DFT results

orthorhombic Ti₂NbCo₃ [#74] / r²SCAN / ρλ along the worst axis: 17.2 ×10⁻¹⁶ Ω m² / degree of transport spin polarisation: 5 %
orthorhombic Ti₄ZnSn [#59] / r²SCAN / ρλ along the worst axis: 74.9 ×10⁻¹⁶ Ω m²
rhombohedral Sc₄Co₂RuGa [#166] / r²SCAN / ρλ along the worst axis: 48.1 ×10⁻¹⁶ Ω m²
hexagonal YHfNi₂As₂ [#194] / r²SCAN / ρλ along the worst axis: 26.3 ×10⁻¹⁶ Ω m²
monoclinic ScAu [#11] / r²SCAN / ρλ along the worst axis: 18.7 ×10⁻¹⁶ Ω m²
tetragonal Ca₂MgIr₄Ga₃ [#115] / r²SCAN / ρλ along the worst axis: 42.9 ×10⁻¹⁶ Ω m²
rhombohedral Y₈NTe₄Se₃ [#166] / r2SCAN+rVV10 / ρλ along the worst axis: 95.6 ×10⁻¹⁶ Ω m²
La2RhAgIn [P21/m] / r²SCAN / ρλ along the worst axis: 38.3 ×10⁻¹⁶ Ω m²
orthorhombic Au₄ZnGa [#36] / r²SCAN / ρλ along the worst axis: 18.3 ×10⁻¹⁶ Ω m²
CaYbZn4 [Imm2] / r²SCAN / ρλ along the worst axis: 17.1 ×10⁻¹⁶ Ω m²
monoclinic Sc₄PdGa [#8] / r²SCAN / ρλ along the worst axis: 63.4 ×10⁻¹⁶ Ω m² / degree of transport spin polarisation: 9 %
tetragonal Mn₃CoIr₁₂ [#123] / r²SCAN / ρλ along the worst axis: 12.7 ×10⁻¹⁶ Ω m² / degree of transport spin polarisation: -9 %